DFT results

Task: estimate the HSE06 hybrid DFT result for the point defect W(Hf) in hafnium oxide (HfO₂) (space group Pca2₁) (charge +1, spin 1/2, about C1 symmetry, nucleus: Hf with 7 O at 2.03 to 2.26 Å, 3.47 Å from the atom with the most spin) (remark: hardly checked against measurements for such a metal; the electron may be partly the host's own; the isotropic part lacks core polarization).
Answer: principal ¹⁷⁷Hf hyperfine value (smallest in size) 11.8 MHz, principal ¹⁷⁷Hf hyperfine value (middle in size) 12.4 MHz and principal ¹⁷⁷Hf hyperfine value (largest in size) 13.1 MHz